Sn5S2Te3 (space group Cm) by r2SCAN => lowest optical phonon at the zone centre (negative if imaginary) 20.12 cm⁻¹
barium orthogermanate (Ba₂GeO₄) (space group I4/mmm, #139), -1% uniaxial strain along [001] by HSE06 => lowest optical phonon at the zone centre (negative if imaginary) 103.4 cm⁻¹
rhombohedral potassium iodate by PET-OMAD-S (machine-learned potential) => lowest optical phonon at the zone centre (negative if imaginary) 95.11 cm⁻¹
hexagonal boron nitride by vdW-DF3-opt2 => lowest optical phonon at the zone centre (negative if imaginary) 51.82 cm⁻¹